Computed values

BEEF-vdW on rev-vdW-DF2 geometries predicts that an ordered monolayer of the thiol C11H25NS (R-SH → RS* + ½ H2, R = 11-aminoundecyl) on adsorbate-free Ni(111) surface (5.5 molecules per nm², 2 per cell) (remark: not checked against measurements; uncertain by about 0.2 μB) has a spin moment change Δms of the FM slab on coating of -0.3 μB per molecule.